formula	space group	system	functional	result
Ni7O6(SeO4)	R-3m	-	r2SCAN+U	bulk modulus 154 GPa
Cu2Al2Te3Se	Fmm2	-	r2SCAN+rVV10	density 5.23 g/cm³; energy above competing phases 22 meV/atom; cohesive energy 3.69 eV/atom
CsAcS2	R-3m	(10-11) surface plane	r2SCAN+rVV10	surface energy 0.6 J/m²
In2Ti5O12	C2/m	-	r2SCAN with the gap of HSE06, with independent particles	film's extinction coefficient k at 248 nm 1.08; film's refractive index n at 248 nm 2.98
MgPdF6	R-3	-	DFT-LDA	bulk modulus 46 GPa
In3AlGeSiAs4	Cm	donors: 10, acceptors: 10, bias: 0.3	Kwant, on bands from HSE06 with spin-orbit coupling	tunnelling current at a reverse bias of 0.3 V 6.6 log₁₀ of A/cm²; tunnelling resistance at zero bias -6.8 log₁₀ of Ω cm²; peak forward tunnelling current 5.6 log₁₀ of A/cm²
Rb3Zn7TlSn6Sb10	R3c	-	HSE	calculated band gap 0.5 eV
FeB4O7	Cmcm	-	r2SCAN+U, with HSE06's ε∞	static dielectric constant 9
La2Si2As2P3H	P21	-	GGA-PBEsol	volume 20 Å³ per atom
Ti6B2C3O2	R-3m	-	r²SCAN	phonon-limited resistivity at 300 K 19 μΩ cm
BiSb3	R3m	-	HSE06, intrinsic part, bands filled at 300 K	spin Hall conductivity in HSE06 472 ħ/e S/cm; spin Hall conductivity in HSE06 with the spin along its own flow 211 ħ/e S/cm
LiPdGa	P-3m1	(10-10) surface plane	r²SCAN	work function 2.8 eV